Calculated properties

* AgCr3O8 (space group C2/m): r²SCAN+U mean on site force constant (Ag) 70 N/m, mean on site force constant (Cr) 724 N/m, mean on site force constant (O) 261 N/m